Calculated properties

When Sr2NiTiO5 (P4/mmm) is calculated with r2SCAN+rVV10, the mass per unit volume is 5.43 g/cm3, the ΔE vs. competing phases is 29 meV atom⁻¹ and the atomization energy per atom is 6.00 eV per atom. When K2Sb4S7 (R-3m) is calculated with DFT-r2SCAN, the computed energy band gap is 0.00 eV. We ran DFT-r2SCAN on ScZr4Os5 (P4/m) and found that its volume is 17.3 Å^3/atom. When MgMnVF6 (P4_2nm) is calculated with r2SCAN+U, the formation energy per atom is -3.26 eV per atom.